## distorted, bare (100) slab of cubic TaN, Cl atom (bonded to Ta) of intact adsorbed TaCl5, adsorption density 0.65 nm⁻²
r2SCAN ΔSCF on r2SCAN+rVV10 geometries results
remark: not checked against measurements; the thin slab distorts; the surface is metastable, as it has a lower form; the slab is probably too thin, so it may be 0.4 eV off; a charge-transfer final state, so the main line may lie higher
ΔE_B(Cl 2p3/2) + Φ(adsorbate-free surface), relative to the average over 5 Cl bonded to Ta in gaseous TaCl5: -4.96 eV
final-state (screening) part of the Cl 2p3/2 shift (relative to Cl bonded to Ta in gaseous TaCl5, a mean over 5 such atoms, after adding the adsorbate-free surface's work function): -1.68 eV

## amorphous HfO2 with 6.7 F atoms/nm², Cl atom (in ClF; bonded to F) of reacted ClF3 (split into ClF2 (on Hf) and F (on Hf)), adsorption density 0.84 nm⁻²
HSE06 ΔSCF on r2SCAN+rVV10 geometries results
remark: not checked against measurements; one small patch, and a learned potential made the glass; the surface is metastable, as it has a lower form; other products may be lower; less sure, as electrons probably drifted into a level that the hole pulls down
ΔE_B(Cl 2p3/2) relative to Cl bound to 3 F in ClF3(g): -6.52 eV

## pristine Cu(100), Cl atom (bonded to 4 Cu of the surface) of adsorbed atomic Cl, adsorption density 0.99 nm⁻²
RPBE ΔSCF on r2SCAN+rVV10 geometries results
remark: not checked against measurements
BE(Cl 2p3/2) + Φ(adsorbate-free surface) − BE(Cl 2p3/2, Cl bonded to H in HCl gas): -4.27 eV

## clean rutile TiO2(110), Cl atom (bonded to Ti of the surface) of the adsorbed product of the step TiCl4 → TiCl3* + Cl*, adsorption density 0.87 nm⁻²
r2SCAN ΔSCF on r2SCAN+rVV10 geometries results
remark: not checked against measurements; the product may have lower forms
Cl 2p3/2 core-level shift (CLS) from the line of Cl bound to Ti in gas-phase TiCl4: -2.09 eV
initial-state contribution to the Cl 2p3/2 core-level shift relative to Cl bonded to Ti in gas-phase TiCl4: -0.58 eV
core-hole screening part of the Cl 2p3/2 CLS relative to Cl bonded to Ti in an isolated TiCl4 molecule: -1.51 eV

## bare Au(111), Cl atom (bonded to 3 Au of the surface) of the adsorbed product of the step MoO2Cl2 → MoO2Cl* + Cl*, coverage 0.86 per nm²
PBEsol ΔSCF on r2SCAN+rVV10 geometries results
remark: not checked against measurements; the real surface's full reconstruction is left out; the product may have lower forms
BE(Cl 2p3/2) + Φ(adsorbate-free surface) − BE(Cl 2p3/2, Cl bonded to Mo in MoO2Cl2 gas): -3.68 eV

## clean amorphous Al2O3 surface, Cl atom (bonded to Al of the surface) of reacted ZrCl4 (split into Cl3Zr (on Al and O) and Cl (on Al)), adsorption density 0.90 nm⁻²
HSE06 ΔSCF on r2SCAN+rVV10 geometries results
remark: not checked against measurements; one small patch, and a learned potential made the glass; other products may be lower
Cl 2p3/2 core-level shift (CLS) from the line of Cl bound to Zr in gas-phase ZrCl4: -1.80 eV

## GaN(10-10), with one F on each top Ga and one H on each top N, Cl atom (bonded to Ga of the surface; accepting an H bond from N) of reacted SiMe3Cl (split into C3H9FSi (with F from the slab, with no bond to the surface) and Cl (on Ga)), coverage 1.01 per nm²
r2SCAN ΔSCF on r2SCAN+rVV10 geometries results
remark: not checked against measurements; other products may be lower
Cl 2p3/2 binding energy minus that of Cl bonded to Si in gaseous SiMe3Cl: -0.30 eV
initial-state part of the Cl 2p3/2 shift (relative to Cl bonded to Si in gaseous SiMe3Cl): 1.30 eV
final-state (screening) part of the Cl 2p3/2 shift (relative to Cl bonded to Si in gaseous SiMe3Cl): -1.60 eV

## bare TiN(100), Cl atom (in CH3AlCl; bonded to Al, and to Ti of the surface) of the adsorbed product of the step AlMe2Cl → AlMeCl* + Me*, coverage 0.86 per nm²
PBEsol ΔSCF on r2SCAN+rVV10 geometries results
remark: not checked against measurements; the program warned about the relaxation's electronic state; the product may have lower forms
core-level Cl 2p3/2 binding-energy shift (relative to Cl bonded to Al in gaseous AlMe2Cl, after adding the adsorbate-free surface's work function): -2.92 eV